[HSE06] Eu4Sb2O in I4/mmm, #139: ΔEf = -1.72 eV/atom
[LDA] Ti2WPd in P4/mmm, #123: ΔEf = -0.40 eV/atom